Simulation summary

We ran GGA-PBEsol on orthorhombic Hf2Zr2SiC2 (Cmcm, orthorhombic) and found that its isotropic aggregate VP is 5.931 km/s, its transverse elastic wave velocity in the polycrystal is 3.415 km/s and its elastic Debye temperature θD is 453.5 K.
We ran MACE-MPA-0+D3(BJ) (machine-learned potential) on monoclinic Mg2Sn2GeO8 (C2, monoclinic) and found that its E_f is -2.18 eV atom⁻¹.
We ran HSE on a Sr_Ba center in monoclinic BaYBSe4 (P21/m, monoclinic) (1 out of 8) and found that its computed widest DOS gap near the Fermi level EF is 2.240 eV and its computed gap between the highest occupied and lowest unoccupied levels is 2.240 eV.
When Sr2CuO2At (R-3m) is calculated with r²SCAN, the a is 4.128 Å and the lattice parameter c is 30.06 Å.
We ran r2SCAN+SOC on the (010) facet of orthorhombic Th2Al2C3 (Pnnm, orthorhombic) (slab thickness = 5.8 Å) and found that its conduction band minimum below the vacuum level is 3.06 eV.
Measurements on undoped NiAl2O4 (spinel, Fd-3m) find an optical gap of 3.34 eV (ceramic, 298 K, UV-Vis absorption). When a neutral Al vacancy (6-fold site) in NiAl2O4 (Imma) (28-atom cell) is calculated with HSE, the computed widest DOS gap near the Fermi level EF is 0.954 eV, the computed gap between the highest occupied and lowest unoccupied levels is 0.277 eV, the M_tot per cell is 5 μ_B and the maximum local spin moment is 1.222 μ_B.
We ran r²SCAN on an In_Cu center in tetragonal Pt2CuAl (P4/mmm, tetragonal) (dopant: In, 12.5%) and found that its a is 3.986 Å, its lattice parameter c is 3.537 Å, its ⟨d⟩ from the doped site to its 12 NNs is 2.789 Å and its relative change in volume per atom is 2.156 %.
We ran GGA-PBEsol on a Nb_Zr center in cubic ZrAu2Al (Fm-3m, cubic) (1 out of 8) and found that its D(E) averaged from about 0.4 eV below to about 0.4 eV above EF is 0.439 states/eV per atom.